{"formula": "interstitial Ag in amorphous Ta40W35Si25", "case": "optimized from starting points in the largest free-volume pockets, avg. over sites", "xc": "r2SCAN", "remark": "a learned potential made the glass", "Ag Bader charge in the transition state for the lowest-barrier migration hop [e]": -0.82, "Ag Bader volume in the transition state for the lowest-barrier migration hop [Å3]": 17.7, "magnetic moment of Ag at the saddle point of the jump with the lowest migration barrier [μ_B]": 0.0, "distance from Ag to its nearest atom at the easiest hop's saddle [angstrom]": 2.36}
{"formula": "a-InGaZnO4 (low density, 5.53 g/cc)", "case": "O atom (neighbours In at 2.07 Å (which has 4 O), Zn at 2.21 Å (5 O), In at 2.27 Å (5 O), In at 2.30 Å (4 O); 2.76 Å from the defect) at an O vacancy (charge +1; the missing O was bonded to 1 In, 1 Ga and 1 Zn; nearest metals In at 2.3 Å, Zn at 2.3 Å, Ga at 2.6 Å, Zn at 3.2 Å and Zn at 3.4 Å)", "xc": "r2SCAN", "remark": "not checked against measurements; a learned potential made the glass; it may ionize in a larger cell", "isotropic hyperfine interaction constant of the ¹⁷O nucleus [MHz]": -96.0, "¹⁷O hyperfine principal value (smallest in magnitude) [MHz]": -83.0, "intermediate-magnitude principal value of the ¹⁷O hyperfine tensor [MHz]": -83.0, "principal value of A(¹⁷O) with the largest magnitude [MHz]": -121}
{"formula": "gas-phase reaction Rh(acac)3 + H2O → Rh(OH)(acac)2 + Hacac", "case": "acac: acetylacetonato", "xc": "transition-state theory on PBE0-D3(BJ)", "remark": "not checked against measurements; the saddle lies below the separated products; a lower saddle may have been missed; the barrier from the reactants' complex may be much higher", "log10(k′/s⁻¹), with k′ the pseudo-first-order rate constant at 100 Pa co-reactant and 200 °C": -8.5, "log10(k′/s⁻¹), with k′ the pseudo-first-order rate constant at 100 Pa co-reactant and 300 °C": -6.5, "log10(k′/s⁻¹), with k′ the pseudo-first-order rate constant at 100 Pa co-reactant and 400 °C": -5.0}
{"formula": "Os2Al3-type Ru2Al3(110) / 4 atomic planes of hcp Ru(0001) / Os2Al3-type Ru2Al3(110) junction", "case": "bottom layer first, near-coincidence cell with 3, 15 and 3 surface unit cells, strain no more than 2.3%, twist angles between neighbouring crystals' close-packed directions θ1 = 25°, θ2 = 25°", "xc": "r²SCAN + Landauer transport", "remark": "this method missed its lab check on sharp joins of pure metals; an idealized interface", "resistance-area product [fΩ m²]": 3.30, "average electron reflection coefficient [%]": 62.9, "G/A (Landauer) [×10¹⁵ S/m²]": 0.1908}